We ran r2SCAN on tetragonal Pd5Au3 (space group #139) (remark: doubtful: it includes the strain energy of another functional's geometry) and found that its energy of mixing from Au and Pd in the Fm-3m structure is -93.71 meV/atom.

We ran PW91 on tetragonal Na2Zn2CSe (space group #99) and found that its hole mass (harmonic mean over directions) is 0.779 m_e.